compound; space group; case; functional; work function [eV]
(001)-oriented Ba2CuO3 surface; #71; slab thickness = 19.4 Å; PBEsol; 1.70